Compound; Symmetry; System; Theory; Remark; Result
CoFe2 (1 1 0) surface; I4/mmm; slab thickness = 4.0 Å; LDA+SOC; -; "density of states within about 0.2 eV of the Fermi level 1.068 states/eV per atom; largest spin moment on one atom 2.654 μB; largest orbital moment on one atom, in size 0.090 μB"
AlCr (1 1 0) surface; Imma; slab thickness = 8.6 Å; DFT (LDA); doubtful: it includes the strain energy of another functional's geometry; surface energy 2.6 J/m²
RhV4 (0 1 0) surface; C2/m; slab thickness = 8.3 Å; DFT-r2SCAN; -; surface energy 2.8 J/m²
rhombohedral double perovskite Ba2BiO6Ta; -; nickel on the bismuth site, 1 in every 4 substituted; optB88-vdW; doubtful: it includes the strain energy of another functional's geometry; substitution energy 1.7 eV